DFT results

Calculations on In4Te2SeS [R3m] with PET-OMAD-S+D3(BJ) (machine-learned potential) yield a volume per atom of 29.2 A^3/atom. With HSE06, we obtain for In3GaN4 [I-42m] a volume per atom of 14.4 A^3/atom.